We ran HISS on Ti4CoCu8Al3 [P4/mmm] (ε_biax = -1.6% in the (001) plane) and found that its calculated Eg is 0.00 eV.